Simulation summary

Task: estimate the r²SCAN+rVV10 result for AuSiNS (P4/nnc).
Answer: mean atomic volume 17.0 Å³ per atom

Task: estimate the r²SCAN result for the (110) facet of MnCo2Si (Cmcm).
Answer: workfunction 4.41 eV